Calculations on a (01$\bar{1}$2)-oriented Co$_{7}$Mo$_{6}$ surface (space group R$\bar{3}$m, no. 166) with DFT-r2SCAN yield a surface formation energy of 2.79 J/m2.

With DFT-r2SCAN, we obtain for a (111)-oriented BeCoTa$_{4}$ surface (space group I422, no. 97) (spin-paired calculation) a workfunction of 4.21 eV.

With the study of a defect (r2SCAN, against HSE06's band edges), we obtain for interstitial Zn in pseudowollastonite-type SrGeO3 (space group C2/c) a formation energy of the defect with the Fermi level at mid-gap, under growth conditions that favour it of 0.11 eV and an interstitial E$_{f}$ at E$_{F}$ = E$_{g}$/2 (elemental chemical potential) of -0.46 eV.

With DFT-r2SCAN, we obtain for a (150)-oriented Bi$_{5}$NaNb$_{4}$O$_{18}$ surface (space group Cm, no. 8) an adsorption energy of the undissociated H$_{2}$ molecule with the r²SCAN meta-GGA of -0.09 eV.

With DFT-HSE06, we obtain for ordered MgSn$_{0.5}$Si$_{0.5}$N$_{2}$ (space group I$\bar{4}$2m, no. 121) a calculated band gap of 2.72 eV.

Calculations on a (211)-oriented AsSiZr$_{4}$ surface (space group P4/mcc, no. 124) with DFT-r2SCAN yield a workfunction of 3.93 eV.

Calculations on μ-Nb6Fe7 (space group R-3m) with DFT-r2SCAN yield an elongation of the equilibrium morphology of 1, a Wulff shape flatness of 1.004, a Wulff area fraction of the main facet family of 29 %, an area-weighted mean surface energy from the Wulff construction of 2.67 J/m2, a formation energy at a particle size of 5 nm of 0.263 eV per atom and a Wadell sphericity of the Wulff polyhedron of 0.98.

Calculations on a (105)-oriented Ni$_{3}$Ta$_{2}$ surface (space group I4/mmm, no. 139) with DFT-r2SCAN yield a workfunction of 4.47 eV.